When MoSiGe (space group P3₂12, #153) (at 6 GPa) is calculated with DFT (r2SCAN), the lowest optical phonon at the zone centre (negative if imaginary) is 157.9 cm⁻¹.
When LuHf₂NbO₈ (space group I4̄, #82) is calculated with MACE-MPA-0 (machine-learned potential), the lowest optical phonon at the zone centre (negative if imaginary) is 86.96 cm⁻¹.
We ran DFT-PBEsol on HfTi₄Mn (space group C2/m, #12) (under biaxial strain of -2.4% in the (001) plane) and found that its lowest optical phonon at the zone centre (negative if imaginary) is 107.9 cm⁻¹.
We ran DFT (r2SCAN) on Ag₂ZnSiS₄ (space group I4̄, #82) and found that its lowest optical phonon at the zone centre (negative if imaginary) is 32.14 cm⁻¹.
When NbPt (space group Pmma, #51) (shear strain of +3.6% between the [010] and [001] directions) is calculated with DFT (r2SCAN), the lowest optical phonon at the zone centre (negative if imaginary) is 82.56 cm⁻¹.
We ran r2SCAN+rVV10 on GeSbTe3 (space group P21/m) and found that its lowest optical phonon at the zone centre (negative if imaginary) is 39.09 cm⁻¹.
When Sn₃S₄Se₂ (space group C2/m, #12) (-4.5% [010] uniaxial strain) is calculated with HSE06+D3(BJ), the lowest optical phonon at the zone centre (negative if imaginary) is 50.86 cm⁻¹.
We ran DFT-PBEsol on BaZnSn (space group C2/m, #12) and found that its lowest optical phonon at the zone centre (negative if imaginary) is 61.01 cm⁻¹.
When ordered Cd₀.₂Zn₀.₈Te (space group P3m1, #156) (under biaxial strain of -1% in the (0001) plane) is calculated with DFT-PBEsol, the lowest optical phonon at the zone centre (negative if imaginary) is 15.09 cm⁻¹.
We ran SevenNet-0+D3(BJ) (machine-learned potential) on KScTe2 (space group R-3m) and found that its lowest optical phonon at the zone centre (negative if imaginary) is 77.36 cm⁻¹.
We ran SevenNet-0 (machine-learned potential) on ScMnCo₄ (space group F4̄3m, #216) (fixed YMnCo₄ cell) and found that its lowest optical phonon at the zone centre (negative if imaginary) is 101.7 cm⁻¹.
We ran DFT-PBEsol on B19 VPt (space group Pmma, #51) and found that its lowest optical phonon at the zone centre (negative if imaginary) is 94.86 cm⁻¹.
We ran revPBE0 on ordered Rb₀.₅K₀.₅Cl (space group Fm3̄m, #225) and found that its lowest optical phonon at the zone centre (negative if imaginary) is 76.66 cm⁻¹.
When CaLaPd₂As₂ (space group P3̄m1, #164) (+2.4% [112̄0] uniaxial strain) is calculated with DFT (r2SCAN), the lowest optical phonon at the zone centre (negative if imaginary) is 66.62 cm⁻¹.
We ran rVV10 on Ag₂TeI₆ (space group R3̄, #148) and found that its lowest optical phonon at the zone centre (negative if imaginary) is 21.84 cm⁻¹.
We ran DFT-PBEsol on CoNiGeSi₃ (space group R3m, #160) (+1.6% strain along [0001], no Poisson relaxation) and found that its lowest optical phonon at the zone centre (negative if imaginary) is 102.9 cm⁻¹.
We ran MACE-MPA-0 (machine-learned potential) on Rb₄IrO₄ (space group C2/m, #12) and found that its lowest optical phonon at the zone centre (negative if imaginary) is 69.54 cm⁻¹.
We ran SevenNet-0 (machine-learned potential) on L12 CrPd₃ (space group Pm3̄m, #221) (shear strain of +6.75% between the [110] and [001] directions) (remark: not the ground state) and found that its lowest optical phonon at the zone centre (negative if imaginary) is 35.71 cm⁻¹.
When RbMgInBr₆ (space group P312, #149) (fixed RbCdInBr₆ cell) is calculated with DFT-PBEsol, the lowest optical phonon at the zone centre (negative if imaginary) is 37.32 cm⁻¹, the mean electronic relative permittivity is 3.118, the long-wavelength refractive index (mean over directions) is 1.766 and the birefringence (extraordinary less ordinary index) is -0.154.
When AgAuSn₈ (space group C222, #21) (under biaxial strain of +2% in the (100) plane) is calculated with DFT (r2SCAN), the lowest optical phonon at the zone centre (negative if imaginary) is 30.80 cm⁻¹.
We ran DFT-PBEsol on ordered Ge₀.₅Si₅.₅C (space group R3m, #160) (-2.4% strain along [0001], no Poisson relaxation) and found that its lowest optical phonon at the zone centre (negative if imaginary) is 53.76 cm⁻¹.
We ran DFT (r2SCAN) on In₃Al₂P₄Bi (space group R3m, #160) and found that its lowest optical phonon at the zone centre (negative if imaginary) is 34.20 cm⁻¹, its mean lattice thermal conductivity at 300 K is 20.71 W/(m K), its lattice thermal conductivity across the c axis at 300 K is 24.97 W/(m K) and its mean lattice thermal conductivity at 300 K with a single isotope of each element is 20.77 W/(m K).
When CuGeAsSe (space group R3m) is calculated with PET-MAD-S 1.6 (machine-learned potential) (remark: metallic, and in good metals electrons carry most of the heat; the lattice part leaves out scattering by electrons, so may be too high), the lowest optical phonon at the zone centre (negative if imaginary) is 57.45 cm⁻¹, the mean lattice thermal conductivity at 300 K is 11.49 W/(m K), the lattice thermal conductivity across the c axis at 300 K is 12.54 W/(m K), the lattice thermal conductivity along the c axis at 300 K is 9.398 W/(m K) and the mean lattice thermal conductivity at 300 K with a single isotope of each element is 11.78 W/(m K).
When ordered In₀.₇₅Ga₀.₂₅As (space group P4̄m2, #115) is calculated with DFT-PBEsol, the lowest optical phonon at the zone centre (negative if imaginary) is 45.02 cm⁻¹.
When TaSi₂ (space group Cmcm, #63) is calculated with DFT (r2SCAN), the lowest optical phonon at the zone centre (negative if imaginary) is 75.22 cm⁻¹.
When CdTiWO₆ (space group P312, #149) is calculated with PET-OMAD-S+D3(BJ) (machine-learned potential), the lowest optical phonon at the zone centre (negative if imaginary) is -68.33 cm⁻¹.
When KLuO₂ (space group P6₃/mmc, #194) (shear strain of +6.75% between the [11̄00] and [112̄0] directions) is calculated with DFT-PBEsol, the lowest optical phonon at the zone centre (negative if imaginary) is 40.09 cm⁻¹.
When SnGe3Si6 (space group I-4m2) is calculated with GFN1-xTB (tight binding), the lowest optical phonon at the zone centre (negative if imaginary) is 42.34 cm⁻¹.
We ran r2SCAN+D3(BJ) on Cd₃Te₂Cl₂ (space group I2₁3, #199) and found that its lowest optical phonon at the zone centre (negative if imaginary) is 19.99 cm⁻¹, its mean electronic relative permittivity is 5.885, its long-wavelength refractive index (mean over directions) is 2.426 and its birefringence (extraordinary less ordinary index) is 0.000.
We ran r2SCAN+D3(BJ) on WMoS4 (space group P-6m2) and found that its lowest optical phonon at the zone centre (negative if imaginary) is 29.42 cm⁻¹.
When Ba₃MoSe₆ (space group C2/m, #12) is calculated with PET-OMAD-S (machine-learned potential), the lowest optical phonon at the zone centre (negative if imaginary) is -124.6 cm⁻¹.
When half-Heusler NbIrGe (space group F-43m) is calculated with DFT-PBEsol, the lowest optical phonon at the zone centre (negative if imaginary) is 200.0 cm⁻¹ and the birefringence (extraordinary less ordinary index) is 0.000.